Computed values

Q: What does r2SCAN+rVV10 give for ZrGeTe3Se (space group P2_1/m, No. 11)?
A: The magnetic moment is 0.00 μB/atom.

Q: What does HSE06+D3 give for LiOCN (lithium cyanate) (space group R3m, No. 160)?
A: The magnetic moment is 0.00 μB/atom.

Q: What does DFT (r2SCAN) give for NiFeMnV (space group F-43m, No. 216)?
A: The magnetic moment is 1.26 μB/atom.

Q: What does r2SCAN+rVV10 give for InF3 (indium trifluoride) (space group R-3c, No. 167)?
A: The magnetic moment is 0.00 μB/atom.

Task: estimate the DFT (r2SCAN) result for Zn4ThY3 (space group Im-3m, No. 229).
Answer: magnetic moment 0.00 μB/atom

Q: What does r2SCAN+rVV10 give for NaGeBrF2 (space group P2_1/m, No. 11)?
A: The magnetic moment is 0.00 μB/atom.

Q: What does r2SCAN+U give for VLi5O2F4 (space group C2/m, No. 12) (remark: the magnetic order is undecided)?
A: The magnetic moment is 0.00 μB/atom.

Task: estimate the r2SCAN+D4 result for MoO3·H2O (space group P1, No. 1).
Answer: magnetic moment 0.00 μB/atom

Task: estimate the DFT (r2SCAN) result for TaSc2N3 (space group P6_3/mmc, No. 194).
Answer: magnetic moment 0.00 μB/atom

Task: estimate the r2SCAN+D4 result for NbOCl3 (niobium oxide trichloride) (space group Imm2, No. 44).
Answer: magnetic moment 0.00 μB/atom

Q: What does DFT (r2SCAN) give for Pt3Ni2La (space group P6/mmm, No. 191) (remark: the magnetic order is undecided)?
A: The magnetic moment is 0.00 μB/atom.

Q: What does rev-vdW-DF2 give for NH4In2I3 (space group P-42m, No. 111)?
A: The magnetic moment is 0.00 μB/atom.